With r²SCAN, we obtain for Na3YF7 (Cm) an orbital-resolved DOS at EF for Y 4d (eV⁻¹ per Y atom) of 0.003 and an orbital-resolved DOS at EF for F 2p (eV⁻¹ per F atom) of 0.10.
With r²SCAN+rVV10, we obtain for rhombohedral Tl3Ce3ScS8 (R-3m, no. 166) an orbital-resolved DOS at EF for Tl 6s (eV⁻¹ per Tl atom) of 0.004, an orbital-resolved DOS at EF for Tl 6p (eV⁻¹ per Tl atom) of 0.007, an orbital-resolved DOS at EF for Ce 5d (eV⁻¹ per Ce atom) of 0.012, an orbital-resolved DOS at EF for Ce 4f (eV⁻¹ per Ce atom) of 4.90, an orbital-resolved DOS at EF for Sc 3d (eV⁻¹ per Sc atom) of 0.006 and an orbital-resolved DOS at EF for S 3p (eV⁻¹ per S atom) of 0.007.
Calculations on monoclinic FePt7Cu4 (C2/m, no. 12) with r²SCAN yield an orbital-resolved DOS at EF for Fe 3d (eV⁻¹ per Fe atom) of 0.47, an orbital-resolved DOS at EF for Pt 5d (eV⁻¹ per Pt atom) of 0.57 and an orbital-resolved DOS at EF for Cu 3d (eV⁻¹ per Cu atom) of 0.19.
Calculations on Pd5Ge2 (C2/c) with r²SCAN yield an orbital-resolved DOS at EF for Pd 4d (eV⁻¹ per Pd atom) of 0.22, an orbital-resolved DOS at EF for Ge 4s (eV⁻¹ per Ge atom) of 0.070 and an orbital-resolved DOS at EF for Ge 4p (eV⁻¹ per Ge atom) of 0.30.